rhabdophane-type lanthanum phosphate, temperature: 600 K
functional: r²SCAN
cutoff frequency for 50% of the phonon heat transport in 100 nm grains: 59 cm-1
cutoff frequency for 90% of the phonon heat transport in 100 nm grains: 293 cm-1